DFT results

According to r²SCAN, IrZn2 (#62) has a mean atomic volume of 13.7 Å³ per atom.
According to r²SCAN, Li2SiAs2 (#72) has a calculated density of 3.18 g cm⁻³.